Be4OF6 [P63mc]; r2SCAN+rVV10; volume: 10.0 Å^3/atom
La2CoCrO6 [Fm-3m]; r2SCAN; maximum local moment m_max: 2.30 μ_B; μ_0M: 0.00 T; energy by which FM order is favored over the best competing order: -5 meV per magnetic atom
Tl2GaAlSe4 [P-4m2]; r2SCAN+rVV10; ρ_calc: 6.62 g cm⁻³; energy above the convex hull of competing phases: 48 meV atom⁻¹; atomization energy per atom: 3.51 eV atom⁻¹
NaAg2SbS3 [Cc]; r2SCAN+rVV10; volume: 22.4 Å^3/atom
RbBeSb [C2/m]; HSE06; theoretical bandgap energy: 1.42 eV
La3Au4Si4 [Immm]; r2SCAN; r2SCAN full-QHA average linear CTE at 300 K: 13.1 10⁻⁶/K; degree of cancellation of the positive thermal expansivity contribution by negative-γ phonon modes at T = 300 K (r2SCAN meta-GGA): 0.0 %
Mn3Rh3S8 [R-3m]; r2SCAN+rVV10; volume: 17.8 Å^3/atom
As2Cl2F6 [P21/m]; r2SCAN+D4; volume: 18.1 Å^3/atom
NiBi [Ibam]; r2SCAN+rVV10; ΔE_f: 0.06 eV atom⁻¹ [expt.: NiBi (P63/mmc): formation enthalpy = -1.85 kcal/mol (298 K)]
BiCuF6 [P1]; r2SCAN; theoretical direct band gap: 1.77 eV
MnCuAl [I4mm]; r2SCAN; volume: 13.5 Å^3/atom
Ba2Ni3F15 [P1]; r2SCAN+U; ΔE_f: -2.47 eV atom⁻¹
wurtz-stannite Ag2CdGeS4; r2SCAN; net magnetization: 0.00 μB/atom
NASICON Na4V2(PO4)3; r2SCAN (remark: the magnetic order is undecided); maximum local moment m_max: 1.89 μ_B; μ_0M: 0.24 T; spin polarization ratio at the Fermi energy (absolute value): 100 %
CsGaSn2Te6 [P1]; r2SCAN+rVV10; volume: 38.0 Å^3/atom
CaSi2 [I41/amd]; PBE; net magnetization: 0.00 μB/atom
Ca2PbO4 [Pbam]; r2SCAN+rVV10; net magnetization: 0.00 μB/atom
MgBeS2 [P3m1]; r2SCANh; volume: 16.8 Å^3/atom
Fe3F8 [Amm2]; r2SCAN+U; volume: 14.2 Å^3/atom
MnInO3 [Cc]; r2SCAN+U; ΔE_f: -1.93 eV atom⁻¹
BaMn4SiSb2 [P4/mmm]; r2SCAN; volume: 23.6 Å^3/atom
LiCa6Al [Amm2]; r2SCAN; volume: 36.5 Å^3/atom
YSBr [Pmmn]; HSE06; theoretical bandgap energy: 3.88 eV
rhombohedral CaUO4; HSE06; theoretical direct band gap: 4.13 eV
Ti4W3Os5Si6 [C2]; PBE; ρ_calc: 11.85 g cm⁻³; energy above the convex hull of competing phases: 44 meV atom⁻¹; atomization energy per atom: 6.98 eV atom⁻¹; Fermi-level density of states: 0.44 per eV per atom
YBiBr6 [C2/m]; r2SCAN+D4; volume: 35.8 Å^3/atom
K3SbS4 [I-43m], gap: HSE06; the Bethe-Salpeter equation (on r2SCAN's bands); BSE-calculated electron–hole binding energy of the lowest-lying spin-singlet exciton: 1.151 eV; energy of the first bright exciton relative to the lowest singlet exciton: 473 meV; total oscillator strength per unit volume of the lowest-energy bright exciton: 1.89 per nm³; oscillator strength of the first bright exciton along its strongest polarization direction: 1.9 per nm³; singlet–triplet energy gap ΔE_ST: 341.4 meV
Li2SrSn [Fm-3m]; the RPA on formation and cohesion (on PBEsol's orbitals); cohesive energy E_coh from ACFDT-RPA: 2.41 eV atom⁻¹
CrWO3(OH)3 [R3]; r2SCAN; maximum local moment m_max: 2.38 μ_B; μ_0M: 0.00 T; energy by which FM order is favored over the best competing order: -4 meV per magnetic atom
LaNbO4 [I41/amd]; r2SCAN; ρ_calc: 4.96 g cm⁻³; energy above the convex hull of competing phases: 77 meV atom⁻¹; atomization energy per atom: 6.97 eV atom⁻¹ [expt.: LaNbO4 (monoclinic, C2/c): density = 5.906 g/cm³ (powder, X-ray density, XRD unit cell)]
LiSrVO4 [Fdd2]; r2SCAN; volume: 12.9 Å^3/atom
V2Ga5Al [P4/mmm]; r2SCAN; net magnetization: 0.00 μB/atom